ZnSc<sub>2</sub>GeN<sub>4</sub> [I-42m], with the lattice vectors of ZnGa<sub>2</sub>GeN<sub>4</sub> by PET-OMat-S (machine-learned potential) -> elastic stiffness constant C<sub>44</sub> 34.26 GPa, polycrystalline Poisson's ratio ν (Hill average) 0.424
TaTi [P4/nmm], (100) in-plane biaxial strain of +3% by WC -> DOS within ~0.2 eV of E<sub>F</sub> 1.885 states/eV per atom, mean Fermi velocity ⟨v<sub>F</sub>⟩ 3.142 10⁵ m/s, E<sub>strained</sub> − E<sub>unstrained</sub> 15.63 meV per atom, average in-plane stress (tensile positive) 4.309 GPa
CaSb<sub>2</sub>O<sub>4</sub> [I4/mmm], with the lattice vectors of CaIn<sub>2</sub>O<sub>4</sub> by DSH -> calculated E<sub>g</sub> 2.58 eV
ZrSiO4 [Cmmm] by QSGW -> calculated smallest valence-to-conduction band gap at the same k-point 4.443 eV
MoWCoNi<sub>2</sub>Si<sub>4</sub> [C2], under 16 GPa by r²SCAN -> maximum first-shell Co–neighbour separation r<sub>max</sub> 2.491 angstrom, ΔV/V<sub>0</sub> -6.790 %
C26H18Se2 [P-1], at 2 GPa by LDA (remark: doubtful: the result may have an error that comes from the set-up or the analysis) -> m<sub>e</sub>* 5.11 m_e
CaIrIn2 [Cmcm] by r²SCAN -> reflectance at 589 nm 52.77 %, RI at 589 nm 2.414, 589 nm extinction coefficient 2.965, RI at 193 nm 1.355, 193 nm extinction coefficient 1.945
Ge9Sn [I-4] by GFN1-xTB (tight binding) -> Debye temperature Θ<sub>D</sub> from the average sound velocity 286.7 K